Computed values

Crystal; Case; Functional; Remark; Result
Cl-covered Si(001)-2×1; "reaction Ge2H6(g) + Cl* → GeH3* + GeH3Cl(g) (exchange with a surface group; the two bonds swap partners) at a surface Si atom, 2.36 nm² cell"; rev-vdW-DF2//r2SCAN+rVV10; "not checked against measurements; other bonds change too; the product isn't quite the equation's"; "reaction energy (from the separated reactants to the separated products) 1.21 eV; reaction energy (from the separated reactants to the adsorbed products, before desorption) 1.42 eV"
splitting of surface-bound Ru(CH3C(CH)C(CH2)CH3)(CO)3 into surface-bound Ru(CO)3 and CH3C(CH)C(CH2)CH3 on ruthenium(10-11); -; RPBE//rev-vdW-DF2; "this method puts whole depositions too far uphill; a ligand is bound by another atom than usual"; reaction energy (each species adsorbed separately) -0.14 eV
elementary step NH3* → NH2* + H* on CO-covered Mo(110) with 12.5 preadsorbed CO per nm²; 1.12 nm² cell; r2SCAN+rVV10//rev-vdW-DF2; "not checked against measurements; the products may have a lower form, or attract"; reaction energy (each species adsorbed separately) 0.22 eV
dehydrated amorphous SiO2 with 1.4 free OH groups per nm² and strained, exposed Si atoms; "reaction HfCl4 → HfCl3* + Cl* at a full inhibitor layer of aniline (bound by aniline → C6H6N* + H*; 1.4 per nm²), 1.45 nm² cell"; ωB97M-V//r2SCAN+rVV10; "not checked against measurements; one patch of a glass that a learned potential made; the slab has a lower form"; reaction energy (from the separated reactants to the adsorbed products) -0.64 eV
CHOH(a) → CH(a) + OH(a) on the rhodium (111) surface; -; optB88-vdW//rev-vdW-DF2; not checked against measurements; reaction energy (each species adsorbed separately) -0.60 eV
the reaction C2H2* → CHC* + H* on N/Ti-terminated TiN(100); -; RPBE//rev-vdW-DF2; not checked against measurements; reaction energy (each species adsorbed separately) 0.09 eV
dissociation of adsorbed CH3CH(CH3)CH3 into adsorbed CH3C(CH3)CH3 and adsorbed H on the Ru/Si-terminated (110) surface of CsCl-type RuSi; -; r2SCAN+rVV10//rev-vdW-DF2; not checked against measurements; reaction energy (each species adsorbed separately) 0.72 eV
amorphous HfO2 with 6.7 OH per nm²; "reaction O-H* + HfCp(NMe2)3 → O-Hf(C5H5)(NMe2)2* + HNMe2 (HfCp(NMe2)3 = (cyclopentadienyl)tris(dimethylamido)hafnium) at a full inhibitor layer of (dimethylamino)trimethylsilane (bound by SiMe3(NMe2) + H* → SiC3H9* + C2H7N; 2.5 per nm²), 1.19 nm² cell"; ωB97M-V//r2SCAN+rVV10; "not checked against measurements; a surface atom is drawn up, over an unknown barrier; one patch of a glass that a learned potential made; other bonds change too; the separated products may be too high"; reaction energy (from the separated reactants to the separated products) 0.06 eV
CH2C(O)CHN(CH2)CH2O(a) → CH2NCHC(CH2)O(a) + HCHO(a) on the copper (111) surface; -; optB88-vdW//rev-vdW-DF2; not checked against measurements; reaction energy (each species adsorbed separately) 0.73 eV
SiI3(a) → SiI2(a) + I(a) on the Si-terminated (111) face of TiSi2, Strukturbericht C54; -; r2SCAN+rVV10//rev-vdW-DF2; not checked against measurements; reaction energy (each species adsorbed separately) -0.24 eV
scission of CH2CHCH2* into CH2CCH2* and H* on the (011) face of IrSi terminated by Si (axes b < a < c); -; RPBE//rev-vdW-DF2; not checked against measurements; reaction energy (each species adsorbed separately) 0.76 eV
NH2/NH-terminated amorphous Si3N4 (4.3 NH2/nm², 4.3 NH/nm²); "reaction Ru(C6H6)(chd) → Ru(C6H6)* + chd (Ru(C6H6)(chd) = (benzene)(1,3-cyclohexadiene)ruthenium) at a full inhibitor layer of acetylacetone (enol) (bound by Hacac + NH2* → C5H7O2* + NH3; 3.4 per nm²), less one molecule per cell,, 1.16 nm² cell"; rev-vdW-DF2//r2SCAN+rVV10; "not checked against measurements; a spectator ligand has slipped on or left its metal; its edge-sharing tetrahedra may be unusually reactive; one patch of a glass that a learned potential made; the slab has a lower form"; reaction energy (from the separated reactants to the separated products) 2.96 eV
loss of SiH from adsorbed cyclo[CH(SiH)CHCHCHCH] to give Cp(ads) and SiH(ads) on hexagonal MoSi2(10-11) terminated by silicon; -; rev-vdW-DF2; not checked against measurements; reaction energy (each species adsorbed separately) 0.30 eV
bare W(110) slab; "reaction MoO2Cl2 → MoO2Cl* + Cl* at a full inhibitor layer of bis(dimethylamino)dimethylsilane (bound by SiMe2(NMe2)2 → SiC4H12N* + C2H6N*; 1.3 per nm²), less one molecule per cell,, 1.48 nm² cell"; r2SCAN+rVV10; not checked against measurements; reaction energy (from the separated reactants to the adsorbed products) -5.58 eV
a-Al2O3; reaction Al-O + H2 → Al-H + H-O of one molecule with one Al-O bond, at one 1.78 Å bond picked as typical, with the attacked Al bonded to 5 O, and the leaving O to 3 Al at angles of 129° and 136° to the bond; r2SCAN on r2SCAN+rVV10 geometries; "the same calculation in r2SCAN+rVV10 missed its lab check on reaction energies; a learned potential made the glass; other bonds change too; the search is unsure in glasses with a metal; the attacked bond doesn't fully break"; reaction energy (from the free gas and the empty glass, negative if favourable) 1.92 eV
surface reaction SiCl2N(CH3)2_ads → SiClN(CH3)2_ads + Cl_ads on NiSi(111), Ni/Si termination; -; rev-vdW-DF2; "not checked against measurements; the surface itself rearranges"; reaction energy (each species adsorbed separately) -0.49 eV